RaB₂H₆ (R3m) by r2SCAN+rVV10 -> mean Ra Bader volume 30.9 Å³, mean B Bader volume 5.2 Å³, mean H Bader volume 10.4 Å³
ScMgAu₄Al₂ (R3̄m) by r²SCAN -> mean Sc Bader volume 10.3 Å³, mean Mg Bader volume 5.3 Å³, mean Au Bader volume 25.8 Å³, mean Al Bader volume 9.2 Å³
K₄GeO₃(NH₂)₂ (P2₁/c) by r²SCAN -> mean K Bader volume 20.5 Å³, mean Ge Bader volume 8.6 Å³, mean O Bader volume 18.7 Å³, mean N Bader volume 19.6 Å³, mean H Bader volume 4.6 Å³
Ag₇Se₃F (Cm) by r²SCAN -> mean Ag Bader volume 18.7 Å³, mean Se Bader volume 23.4 Å³, mean F Bader volume 12.6 Å³
Hf₂TiInB (P4/mmm) by r²SCAN -> mean Hf Bader volume 16.2 Å³, mean Ti Bader volume 12.2 Å³, mean In Bader volume 30.3 Å³, mean B Bader volume 16.6 Å³
NiS₆F₂ (C2/m) by r2SCAN+rVV10 -> mean Ni Bader volume 10.5 Å³, mean S Bader volume 19.5 Å³, mean F Bader volume 14.0 Å³
Ce₃In (Pm3̄m) by r²SCAN -> mean Ce Bader volume 27.1 Å³, mean In Bader volume 35.9 Å³
C₇H₈Br₂Pd (Pnma) by r2SCAN+rVV10 -> mean Pd Bader volume 16.9 Å³, mean C Bader volume 9.2 Å³, mean H Bader volume 6.3 Å³, mean Br Bader volume 36.8 Å³
Ni₂HfTe₃ (P2₁/m) by r2SCAN+rVV10 -> mean Ni Bader volume 13.6 Å³, mean Hf Bader volume 14.0 Å³, mean Te Bader volume 33.8 Å³
Ca2Mg3Zn (R-3m) by r²SCAN -> mean Ca Bader volume 17.5 Å³, mean Mg Bader volume 23.4 Å³, mean Zn Bader volume 44.0 Å³
C₂H₁₂GaN₂O₁₁P₃ (Cc) by r2SCAN+rVV10 -> mean N Bader volume 12.3 Å³, mean H Bader volume 3.4 Å³, mean Ga Bader volume 6.7 Å³, mean C Bader volume 7.9 Å³, mean P Bader volume 2.8 Å³, mean O Bader volume 16.0 Å³
La₄Ag₂N (P2₁/m) by r²SCAN -> mean La Bader volume 29.2 Å³, mean Ag Bader volume 39.4 Å³, mean N Bader volume 16.5 Å³
Rb₂Co₂O₃ (Pnma) by r2SCAN+U -> mean Rb Bader volume 27.5 Å³, mean Co Bader volume 16.9 Å³, mean O Bader volume 17.5 Å³
YCu₂PuO₂S₂ (P4mm) by r²SCAN -> mean Y Bader volume 13.3 Å³, mean Cu Bader volume 12.3 Å³, mean Pu Bader volume 18.2 Å³, mean O Bader volume 11.9 Å³, mean S Bader volume 21.9 Å³
TiV₄S₈ (P6₃/mmc) by r²SCAN -> mean Ti Bader volume 9.3 Å³, mean V Bader volume 9.3 Å³, mean S Bader volume 21.2 Å³
Sr₃YCoO₆ (R3̄c) by r2SCAN+U -> mean Sr Bader volume 16.1 Å³, mean Y Bader volume 12.8 Å³, mean Co Bader volume 7.5 Å³, mean O Bader volume 13.7 Å³
Sc6Cu2Ga (Immm) by r²SCAN -> mean Sc Bader volume 15.7 Å³, mean Cu Bader volume 26.0 Å³, mean Ga Bader volume 36.2 Å³
Mg(BC₄N₄)₂·2H₂O (I4̄2d) by r2SCAN+rVV10 -> mean Mg Bader volume 4.7 Å³, mean B Bader volume 2.0 Å³, mean C Bader volume 12.1 Å³, mean O Bader volume 20.6 Å³, mean N Bader volume 22.0 Å³, mean H Bader volume 1.8 Å³
FrCe₂CuSe₄ (Cmcm) by r2SCAN+rVV10 -> mean Fr Bader volume 39.0 Å³, mean Ce Bader volume 21.7 Å³, mean Cu Bader volume 15.3 Å³, mean Se Bader volume 35.0 Å³
Pt2ZrGa (Fm-3m) by r²SCAN -> mean Pt Bader volume 21.1 Å³, mean Zr Bader volume 12.1 Å³, mean Ga Bader volume 13.0 Å³
LuScO2I2 (C2/m) by r2SCAN+rVV10 -> mean Lu Bader volume 13.1 Å³, mean Sc Bader volume 9.7 Å³, mean O Bader volume 13.1 Å³, mean I Bader volume 45.6 Å³
face-centered cubic Nd by r²SCAN -> mean Nd Bader volume 35.3 Å³
Eu3TiO6 (Cmc21) by r²SCAN -> mean Eu Bader volume 16.2 Å³, mean Ti Bader volume 8.6 Å³, mean O Bader volume 15.3 Å³
V₂Te₂O₇F₂ (P1̄) by r2SCAN+U+rVV10 -> mean V Bader volume 7.3 Å³, mean Te Bader volume 16.0 Å³, mean O Bader volume 13.5 Å³, mean F Bader volume 12.0 Å³